Computed values

Task: estimate the HSE06 result for a Ge substitutional on Si (Ge_Si) (site 2 of 4) in SnSi₄C₅ in R3m, no. 160 (on 1 of 12 sublattice sites).
Answer: theoretical gap between filled and empty levels 1.755 eV

Q: What does HSEsol give for a neutral vacancy (V_Ge) (site 1 of 2) in 4H-Ge (32-atom supercell) (remark: doubtful: the moment doesn't fit the electron count, so bands are partly filled on this k-mesh)?
A: The theoretical gap between filled and empty levels is 0.000 eV, the net spin moment of the cell is 0.998 μB and the largest spin moment on one atom is 0.155 μB.

Task: estimate the WC result for an In substitutional on Si (In_Si) in ZrBeSi in P6₃/mmc, no. 194 (on 1 of 8 sublattice sites).
Answer: theoretical gap between filled and empty levels 0.000 eV

Task: estimate the GGA-PBEsol result for a neutral Fe monovacancy (V_Fe) in CrFeO₃ in R3̄, no. 148 (40-atom supercell).
Answer: theoretical gap between filled and empty levels 0.063 eV

Q: What does GGA-PBEsol give for a Ba substitutional on Rb (Ba_Rb) in Rb₂ZnNiCl₆ in P3̄, no. 147 (on 1 of 6 sublattice sites)?
A: The theoretical gap between filled and empty levels is 0.000 eV.

Task: estimate the PBE0 result for an I substitutional on S (I_S) (next to 3 In) in InGaSSe in R3m, no. 160 (on 1 of 8 sublattice sites).
Answer: theoretical gap between filled and empty levels 0.000 eV

Q: What does revPBE+D3(BJ) give for a Pb substitutional on In (Pb_In) in InGaSe₂ in P6̄m2, no. 187 (on 1 of 8 sublattice sites) (remark: doubtful: the moment doesn't fit the electron count, so bands are partly filled on this k-mesh)?
A: The theoretical gap between filled and empty levels is 0.000 eV.

Task: estimate the PBEsol+SOC result for Sn substituting for Al (site 1 of 4) in Al4Te2SeS in Pm (under +0.5% of biaxial strain in the (100) plane (on the ordered crystal's own axes), 25% Sn).
Answer: theoretical gap between filled and empty levels 0.000 eV

Task: estimate the r²SCAN result for Sn substituting for P (site 1 of 6) in GaAlP2 in Cm (16.7% Sn).
Answer: theoretical gap between filled and empty levels 0.000 eV

Q: What does optB88-vdW give for Zn substituting for Co (next to 6 Co, 1 Ge and 6 Si) in Co4GeSi3 in R3 (1 in 16)?
A: The theoretical gap between filled and empty levels is 0.000 eV.

Q: What does GFN1-xTB (tight binding) give for a neutral Si-on-Ge antisite (Si_Ge) (site 5 of 6) in Ge₅Si in R3, no. 146 (24-atom supercell)?
A: The theoretical gap between filled and empty levels is 0.153 eV.

Q: What does GGA-PBE give for Sn substituting for In in In4Sb3As in P-43m (1 in 16)?
A: The theoretical gap between filled and empty levels is 0.000 eV.

Q: What does LDA give for a Hg substitutional on In (Hg_In) in CdIn₂SnO₆ in P3̄m1, no. 164 (12.5% Hg-doped)?
A: The theoretical gap between filled and empty levels is 0.000 eV.

Q: What does GGA-PBE give for spherocobaltite (CoCO₃) (remark: doubtful)?
A: The theoretical gap between filled and empty levels is 0.486 eV.

Q: What does r²SCAN give for a Bi substitutional on Mn (Bi_Mn) in rutile MnF₂ (on 1 of 8 sublattice sites)?
A: The theoretical gap between filled and empty levels is 0.925 eV.

Q: What does LDA give for Pb substituting for Al in LaYAl2O6 in R32 (1 in 8)?
A: The theoretical gap between filled and empty levels is 0.268 eV.

Task: estimate the rVV10 result for an In substitutional on Mo (In_Mo) (next to 2 S and 4 Te) in Mo₂SSeTe₂ in Cm, no. 8 (25% In-doped).
Answer: theoretical gap between filled and empty levels 0.000 eV

Task: estimate the HSE06 result for a S substitutional on Br (S_Br) in a sheet of InBiPBr (11.1% S-doped, at an in-plane biaxial strain of +2%).
Answer: theoretical gap between filled and empty levels 0.000 eV

Task: estimate the GGA-PBE result for a neutral Se monovacancy (V_Se) in Hg₂SSe in P3m1, no. 156 (-0.75% biaxial strain in the (0001) plane, 36-atom supercell).
Answer: theoretical gap between filled and empty levels 0.000 eV

Task: estimate the LDA result for a Zn substitutional on Ag (Zn_Ag) in AgI in Fm3̄m, no. 225 (on 1 of 16 sublattice sites).
Answer: theoretical gap between filled and empty levels 0.000 eV

Q: What does GGA-PBEsol give for P on a lattice site (P_Si) in hexagonal diamond Si in P6₃/mmc, no. 194 (on 1 of 36 sublattice sites)?
A: The theoretical gap between filled and empty levels is 0.000 eV.

Task: estimate the GGA-PBEsol result for an O substitutional on N (O_N) (next to 3 Sc and 3 Y) in Y₃Sc₄N₇ in C2/m, no. 12 (14.3% O-doped).
Answer: theoretical gap between filled and empty levels 0.000 eV

Q: What does GGA-PBE give for a Bi substitutional on Ge (Bi_Ge) (site 3 of 3) in Ge₃Si₅ in Cm, no. 8 (16.7% Bi-doped)?
A: The theoretical gap between filled and empty levels is 0.000 eV.

Q: What does GGA-PBEsol give for a neutral Cd interstitial (Cdᵢ) in CdZn₂O₃ in P6₃mc, no. 186 (36-atom supercell)?
A: The theoretical gap between filled and empty levels is 0.000 eV.